DFT results

HfZr2 in P6/mmm, neutral Zr-on-Hf antisite, 36-atom cell, Zr-rich; r²SCAN; E_f: 0.0 eV
La₆SnGe in P4/mmm, #123, neutral La monovacancy (V_La) (next to 8 La and 4 Sn), 32-atom cell, chemical potentials of the pure elements; HSE06 (remark: doubtful: it includes the strain energy of another functional's geometry); E_f: 1.2 eV
Ti₂AgAl₃ in P3m1, #156, neutral Al on the Ag site (Al_Ag), 24-atom cell, chemical potentials of the pure elements; BEEF-vdW; E_f: 0.2 eV
Zr₄CO in Pnc2, #30, neutral Zr monovacancy (V_Zr) (next to 2 C and 1 O), 24-atom cell, chemical potentials of the pure elements; PBEsol; E_f: 4.1 eV
Mg₂ScGe in P4/mmm, #123, neutral Mg on the Ge site (Mg_Ge), 32-atom cell, chemical potentials of the pure elements; r²SCAN; E_f: 1.7 eV
In₃Ga₂N₅ in Cm, #8, neutral In monovacancy (V_In) (site 3 of 3), 30-atom cell, chemical potentials of the pure elements; LDA (remark: doubtful: it includes the strain energy of another functional's geometry); E_f: 6.5 eV
CrCo₂Ga in P4/mmm, #123, neutral H in an interstitial position (Hᵢ), 32-atom cell, chemical potentials of the pure elements; r²SCAN; E_f: 0.0 eV
In₂Sb₂SeTe₅ in Cm, #8, neutral Te on the In site (Te_In) (6-fold site), 30-atom cell, chemical potentials of the pure elements; HSE06+D3(BJ) (remark: doubtful: it includes the strain energy of another functional's geometry); E_f: 1.4 eV
Ca₂MgAu in P4/mmm, #123, neutral Ca on the Mg site (Ca_Mg), 32-atom cell, chemical potentials of the pure elements; r²SCAN; E_f: 0.3 eV
Ca₅Ag in C2/m, #12, neutral Ca monovacancy (V_Ca) (10-fold site), supercell size: 36 atoms, chemical potential limit: Ag-rich; optPBE-vdW (remark: doubtful: it includes the strain energy of another functional's geometry); E_f: 0.9 eV
Cd₅ZnS₄Te₂ in P3m1, #156, neutral Cd monovacancy (V_Cd) (site 4 of 5), 36-atom cell, chemical potentials of the pure elements; r2SCAN+D3(BJ)-ATM+SOC; E_f: 1.5 eV
LiZrPtGa in F4̄3m, #216, neutral Zr monovacancy (V_Zr), 32-atom cell, chemical potentials of the pure elements; SCAN (remark: doubtful: it includes the strain energy of another functional's geometry); E_f: 2.3 eV
In2Al4PSb5 in P1, neutral In-on-Sb antisite (site 3 of 5), 24-atom cell, from the pure elements; LDA (remark: doubtful: it includes the strain energy of another functional's geometry); E_f: 1.8 eV
Mn₂CoGe in P4/mmm, #123, neutral N in an interstitial position (Nᵢ), 32-atom cell, chemical potentials of the pure elements; r²SCAN (remark: doubtful: it includes the strain energy of another functional's geometry); E_f: 0.5 eV
Ni₇Si in Fm3̄m, #225, neutral Si monovacancy (V_Si), supercell size: 32 atoms, chemical potential limit: Ni-rich; SevenNet-l3i5 (machine-learned potential); E_f: 1.3 eV
Pd₄Zn₂GaSn in P4/mmm, #123, neutral Zn monovacancy (V_Zn) (14-fold site), 32-atom cell, chemical potentials of the pure elements; r2SCAN+SOC; E_f: 0.6 eV